DFT results

Mg2Ti3B2O4 [P-6m2]
functional: r²SCAN
volumetric heat capacity at 298 K in the harmonic approximation (r2SCAN): 3.13 MJ/(m³·K)